DFT results

## AlMo2 [No. 63]
hybrid DFT (HSE06) results
Debye temperature from elastic constants: 449.9 K

## CuIrMg4 [No. 97], pressure: 5 GPa
HISS results
frequency of the lowest Γ-point optical mode (negative values denote imaginary frequencies): 117.2 1/cm

## BrMg2N [No. 160]
DFT-LDA results
me*: 0.18 m₀

## CrNa2S4Ti [No. 10], constrained to the Na2TiCrSe4 lattice
DFT (r2SCAN) results
magnetic moment: 0.50 μB/atom

## AuCaZn2 [No. 160]
DFT-LDA results
in-plane ρ0 × λ (⊥ c): 8.940 10⁻¹⁶ Ω m²
out-of-plane (c-axis) ρλ product: 13.09 10⁻¹⁶ Ω m²

## FeNiPt2 [No. 123]
PET-OMat-S (machine-learned potential) results
remark: without LO-TO splitting
ω_max(Γ): 221 1/cm

## RhPtNi2Ge2 [P4mm]
DFT (PBEsol) results
bulk modulus B0: 215 GPa

## ordered CdS0.25Te0.75 [No. 25]
MS0 results
hole conductivity effective mass (directional harmonic mean): 0.202 m₀

## InPdRhZn [No. 216], constrained to the CdRhPdZn lattice
optB88-vdW results
DOS near EF (about ±0.2 eV): 0.503 states/eV per atom
mean carrier speed at the Fermi energy: 5.308 10⁵ m/s

## Bi2O6Sr [No. 162]
PBEsol+D3(BJ) results
formation energy per atom: -1.40 eV/atom

## MgZnCuInS4 [I-4], +4.5% shear strain between [001] and [110]
TASK results
theoretical minimum vertical band gap: 1.985 eV

## wurtzite SiGe [P63mc], -1.2% biaxial strain in the (0001) plane
PET-OMat-S (machine-learned potential) results
mean atomic volume: 21.5 Å³ per atom